a-InGaZnO4 (cooling rate 3 K/ps), In atom (bonded to 5 O; to 6 O without the defect; 2.40 Å from the defect) at an O vacancy (charge +2; the missing O was bonded to 2 In, 1 Ga and 1 Zn; nearest metals In at 2.3 Å, Zn at 2.4 Å, In at 2.4 Å, Ga at 2.7 Å and Zn at 3.2 Å); r2SCAN (remark: such values missed their lab check, which had only other elements; a learned potential made the glass); indium-115 quadrupolar coupling C_Q: -142 MHz; asymmetry η_Q of the quadrupole coupling tensor: 0.55